Computed values

TiCrO4(100) slab (Pmn21), film thickness 8.7 Å
functional: HSE06 hybrid DFT
net magnetic moment: 0.33 μB per atom

ThCr2Si2-type SrCo2P2(101) slab (I4/mmm), film thickness 7.1 Å
functional: DFT (PBE)
net magnetic moment: 0.00 μB per atom

L10-ordered MnGa(110) slab, film thickness 7.7 Å
functional: DFT (PBEsol)
net magnetic moment: 1.46 μB per atom

FeNi2(001) slab (P2/m), film thickness 12.1 Å
functional: optB88-vdW
net magnetic moment: 1.32 μB per atom

MnAs2O6 (P-31m)
functional: DFT (PBEsol)
net magnetic moment: 0.56 μB per atom

hexagonal MnCoGe(11-20) slab (P63/mmc), film thickness 8.2 Å
functional: DFT (PBEsol)
net magnetic moment: 1.24 μB per atom

Co2PdNi(110) slab (Pmmm), film thickness 6.2 Å
functional: DFT (PBEsol)
net magnetic moment: 1.19 μB per atom

FeSi-type MnSi(001) slab, film thickness 9.1 Å
functional: DFT (PBEsol)
net magnetic moment: 0.77 μB per atom

Co (Fm-3m), (111) surface, 6.1 Å film
functional: RPBE
remark: doubtful
net magnetic moment: 1.75 μB per atom

monoclinic Cr3Te4(001) slab, film thickness 18.4 Å
functional: r2SCAN meta-GGA
net magnetic moment: 1.43 μB per atom

Mn2CoPtNi12 (I4/mmm)
functional: DFT (PBE)
net magnetic moment: 1.01 μB per atom

SrCaHfRuO6 (I-4)
functional: DFT (PBEsol)
net magnetic moment: 0.20 μB per atom

ferrotapiolite (FeTa2O6), (100)-oriented surface, film thickness 9.6 Å
functional: AM05
net magnetic moment: 0.44 μB per atom

CdMnCl4, two-dimensional crystal
functional: HSE06 hybrid DFT
net magnetic moment: 0.83 μB per atom

MnAu2(001) slab (I4/mmm), film thickness 4.3 Å
functional: DFT (PBE)
net magnetic moment: 1.49 μB per atom

CoAg (P-6m2)
functional: DFT-LDA
net magnetic moment: 0.80 μB per atom

half-Heusler NiMnSb(110) slab, film thickness 8.2 Å
functional: DFT-LDA
net magnetic moment: 1.33 μB per atom

Ni2Au(100) slab (C2/m), film thickness 6.5 Å
functional: DFT-LDA
net magnetic moment: 0.40 μB per atom

Pb4FeRuTa2O12 (I4/mmm)
functional: DFT (PBEsol)
net magnetic moment: 0.30 μB per atom

Mn2SbBi (P-6m2)
functional: DFT (PBE)
net magnetic moment: 1.68 μB per atom

TiAlO3(11-20) slab (R3c), film thickness 7.4 Å
functional: DFT (PBEsol)
net magnetic moment: 0.20 μB per atom

NiFe, film with its surfaces parallel to the (101) planes, approximately 10 Å thick, with Pt on the outermost Fe sites
functional: DFT (PBEsol)
net magnetic moment: 1.15 μB per atom

Ni2H(11-20) slab (R-3m), film thickness 6.4 Å
functional: DFT (PBE)
net magnetic moment: 0.27 μB per atom

SnNbVS6 (Cm), two-dimensional crystal, 1-layer slab
functional: r2SCAN meta-GGA
net magnetic moment: 0.21 μB per atom